DFT results

At the LDA level, a sheet of W2S3Se (+1.5% uniaxial strain along a shortest lattice vector) shows a computed band gap of 1.83 eV.